First-principles data

When an In atom (bonded to 4 O and 1 H; to 5 O without the defect; 1.91 Å from the defect) at an O vacancy holding one H (charge +1; as H on metal; the missing O was bonded to 1 In, 2 Ga and 1 Zn; nearest metals Zn at 2.0 Å, Ga at 2.2 Å, In at 2.3 Å, Zn at 3.3 Å and Ga at 3.4 Å) in InGaZnO4 (amorphous) is calculated with HSE06 on r²SCAN geometries (remark: such values missed their lab check, which had only other elements; a learned potential made the glass; includes a lasting rearrangement of the glass), the quadrupole coupling C_Q of ¹¹⁵In is 138 MHz.